DFT-r2SCAN predicts that tetragonal Co<sub>2</sub>NiGe<sub>7</sub> (I4/mmm, no. 139) has a ΔE<sub>f</sub> of 0.06 eV/atom.
r2SCAN+rVV10 gives tetragonal TaVO<sub>4</sub> (P-42<sub>1</sub>m, no. 113) a ΔE<sub>f</sub> of -3.00 eV/atom.